DFT (PBE) run on Pb4TeSe3 in Pm-3m finished: bulk modulus = 44 GPa
DFT (PBEsol) run on L10 PtZn, pressurized to 2.5 GPa finished: bulk modulus = 217 GPa
DFT (PBEsol) run on hcp Tc finished: bulk modulus = 330 GPa [observed: bulk modulus = 278 GPa (hcp, polycrystal, 298 K)]
DFT (PBEsol) run on tetragonal O4 Si1 Ti1 in I4̄m2 finished: bulk modulus = 218 GPa